formula, system, method, remark, ⁷¹Ga NMR quadrupolar coupling parameter C_Q [MHz]
Ga₂O₃ in the amorphous state, "Ga atom (bonded to 4 O; 2.38 Å from the defect) at an O vacancy holding two H (charge +2; as one H on metal and a hydroxyl; the missing O was bonded to 3 Ga; nearest metals Ga at 1.9 Å, Ga at 2.3 Å, Ga at 2.5 Å, Ga at 2.7 Å and Ga at 2.9 Å)", LAK on r²SCAN geometries, such values missed their lab check; a learned potential made the glass, 26.9
amorphous ternary oxide containing gallium and zinc in a mole ratio of 1 to 1, "Ga atom (bonded to 4 O; 3.26 Å from the defect) at an O vacancy (charge 0; the missing O was bonded to 4 Zn; nearest metals Zn at 1.8 Å, Zn at 1.8 Å, Zn at 1.9 Å, Zn at 3.0 Å and Ga at 3.3 Å)", LAK on r²SCAN geometries, such values missed their lab check; a learned potential made the glass, -9.9